DFT-r2SCAN predicts that decohesion at a (100) layer of calcium atoms substituting for molybdenum in molybdenum (space group Im-3m, No. 229) (2.52 Ca per nm² or 1 per 4 primitive cells of the plane, neutral cell, cut between atomic planes 1.58 Å apart, with Ca in the crystal before cleaving) (remark: r2SCAN probably overstates the clean faces' magnetism) has a q_Bader(Ca) of 1.02 e, a shortest Ca-Mo interatomic distance of 2.803 Å and a length increase ΔL perpendicular to the sheet of 0.11 Å. DFT-r2SCAN predicts that Ca at the Si position (Ca_Si) in titanium disilicide (space group Cmcm, No. 63) (the lowest of the inequivalent sites) has a q_Bader(Ca) of 1.03 e, a magnetic moment on the Ca atom of 0 Bohr magnetons, a V_rel of 16.0 Å^3, a shortest Ca-Si interatomic distance of 2.72 Å and a shortest Ca-Ti interatomic distance of 2.72 Å. DFT-r2SCAN gives an extra Ca atom in amorphous Zr2Al2O7 (charge +2, mean over cells' lowest sites) (remark: a learned potential made the glass) a net atomic charge of Ca from Bader analysis of 1.58 e and a net magnetic moment (spin) of 0.0 Bohr magnetons.